crystal & system & theory & remark & log₁₀ of the net reaction rate per surface site (s⁻¹) at 150 °C, side reactions ignored & log₁₀ of the net reaction rate per surface site (s⁻¹) at 250 °C, side reactions ignored & log₁₀ of the net reaction rate per surface site (s⁻¹) at 350 °C, side reactions ignored \\
\hline
clean (0001) facet of Ru & reaction Ru(EtCp)2 → C14H17Ru* + H* (by C-H scission; Ru(EtCp)2 = bis(ethylcyclopentadienyl)ruthenium) at a full inhibitor layer of trimethylamine (bound by NMe3 → C3H8N* + ½ H2; 3.2 per nm²), less one molecule per cell,, supercell area 1.57 nm², p$_{gas}$ = 10 Pa & transition-state theory on r2SCAN+rVV10 & not checked against measurements; assumes that the H is carried off; with estimated vibrations & 4.2 & 4.1 & 4.1 \\
amorphous Al2O3 with 7.2 OH per nm² & reaction [C4H10O3P]* + Mo(cht)(CO)3 → [C4H10O3P]Mo(cht)(CO)2* + CO (Mo(cht)(CO)3 = tricarbonyl(cycloheptatriene)molybdenum) at a full inhibitor layer of butylphosphonic acid (bound by BuPO3H2 + OH* → PC4H10O3* + H2O; 5.4 per nm²), less one molecule per cell,, 1.11 nm² cell, gas at 10 Pa & transition-state theory on rev-vdW-DF2//r2SCAN+rVV10 & not checked against measurements; an unconfirmed saddle; one patch of a glass that a learned potential made; the reference layer relaxed to a lower form; the separated products may be too high; the slab has a lower form; with estimated vibrations & -22.6 & -18.5 & -15.8 \\